H/Ge(001)-(2×1), reaction Ga(CH3)3(g) + H* → Ga(CH3)2* + CH4(g) (exchange with a surface group; the two bonds swap partners) at a surface Ge atom, lateral cell area of 2.56 nm² by r²SCAN+rVV10 -> length of the new Ga-Ge bond in the product 2.43 Å